1. YB4 in P4/mbm, (100) surface, 3.5 Å film: r2SCAN work function 3.5 eV [experiment: YB4 (phase not stated): work function = 3.45 eV (1890 K, effective work function, approximate, thermionic emission)]
2. orthorhombic CuSn3O4 in Pmm2, nanosheet, 2L: PBE+D3(BJ) (remark: doubtful) work function 4.6 eV
3. Zr2CS MAX phase, (11-20)-oriented surface, 5.1 Å thick film: PBEsol work function 3.4 eV
4. CoNiSi4 in R-3m, (11-20) surface, 5.7 Å film: PBEsol work function 4.9 eV
5. monoclinic ordered W0.4Mo0.6 in C2/m, (100)-oriented surface, 10.5 Å thick film: PBEsol work function 4.2 eV
6. covellite CuS in P63/mmc, (0001) surface, 5.4 Å film: PBE work function 4.6 eV
7. monoclinic HfTaTe4 in P2/m, nanosheet, 2L: PBEsol work function 4.6 eV
8. tetragonal WGeSi in I4mm, (110)-oriented surface, 9.2 Å thick film: PBE work function 4.4 eV